Calculated properties

compound  space group  case  theory  average Mössbauer isomer shift (IS) referenced to CaSnO3 or SnO2 [mm/s]
tin(II) iodide  C2/m  Mössbauer hyperfine parameters of 119Sn  r²SCAN+rVV10  3.92